Calculated properties

compound & space group & case & theory & remark & heat of formation [eV/atom] & measured \\
\hline
rhombohedral BiSbSe3 & #160 & - & r2SCAN+D3(BJ) & - & -0.35 & - \\
monoclinic HgCd3Pb2Se2Te4 & #8 & - & LAK & doubtful: it includes the strain energy of another functional's geometry & -0.47 & - \\
Ga3SeS2 & C2/m & sheet, 1 layer & PBE+D3(BJ) & - & -0.62 & - \\
orthorhombic Y2S3 & #60 & - & r²SCAN & - & -2.41 & Y2S3 (P21/m): formation enthalpy = -1180 kJ/mol (298 K) \\
rhombohedral YCl & #166 & two-dimensional crystal, thickness 1 layer & r2SCAN+rVV10 & doubtful: it includes the strain energy of another functional's geometry & -1.71 & - \\
monoclinic PbSn2Si & #11 & - & DFT-LDA & doubtful: it includes the strain energy of another functional's geometry & 0.19 & - \\
δ-GaSe & - & two-dimensional crystal, thickness 1 layer & r2SCAN+D3(BJ) & - & -0.63 & - \\
Cs2AgBiI6 & Fm-3m & - & GGA-PBEsol & - & -1.04 & - \\